Computed values

We ran r2SCAN on KLa2OsO6 (P21/c) and found that its nearest neighbours (Os–O) is 1.96 Å, its nearest neighbours (La–O) is 2.38 Å and its nearest neighbours (K–O) is 2.49 Å.
We ran r2SCAN on V6MoFe (Cmmm) and found that its volume is 13.1 Å³/atom.
We ran r2SCAN + SOC on tetragonal V2RhAu (P4/mmm) and found that its orbital moments (spins along c, V) is -0.011 μB and its orbital moments (spins along a, V) is -0.004 μB.
We ran HSE06 on orthorhombic CuMnSnS4 (Imma) and found that its theoretical gap of one spin is 1.28 eV.
When CoFeRhS4 (P4122) is calculated with r2SCAN, the mean Bader basin volume (Co) is 12.7 Å³, the mean Bader basin volume (Fe) is 9.7 Å³, the mean Bader basin volume (Rh) is 13.8 Å³ and the mean Bader basin volume (S) is 20.7 Å³.
We ran r2SCAN on monoclinic Ca4DyO(BO3)3 (Cm) and found that its shear modulus is 45.1 GPa, its Young's modulus is 119 GPa, its Poisson ratio is 0.32, its density is 3.85 g/cm³, its hydrostatic bulk modulus is 110 GPa and its universal anisotropy index is 0.39.
We ran r2SCAN on orthorhombic Sc6Ni5 (Immm) and found that its formation energy is -0.40 eV/atom.
We ran r2SCAN on the 119Sn Mössbauer effect in full-Heusler YPd2Sn and found that its isomer shift against CaSnO3 or SnO2 (Sn) is 1.57 mm/s and its quadrupole splitting (Sn) is 0.00 mm/s.
We ran r2SCAN+rVV10 on monoclinic RbLiCaBr4 (P21/m) and found that its electron mass (at 4° from c) is 0.36 m_e, its electron mass (along b) is 0.39 m_e and its electron mass (at 4° from the normal to the bc plane) is 0.51 m_e.
We ran r2SCAN on monoclinic ZrTiNb (Pm) and found that its mean Bader basin volume (Zr) is 20.8 Å³, its mean Bader basin volume (Ti) is 15.4 Å³ and its mean Bader basin volume (Nb) is 22.3 Å³.
When O3-NaTiS2 is calculated with r2SCAN, the shear modulus is 43.3 GPa, the Young's modulus is 106 GPa, the Poisson ratio is 0.22, the density is 3.05 g/cm³, the hydrostatic bulk modulus is 63.5 GPa and the universal anisotropy index is 0.45.
We ran r2SCAN+U+rVV10 on NaBiMn2Cl8 (P2/m) and found that its magnetic moment is 0.00 μB/atom.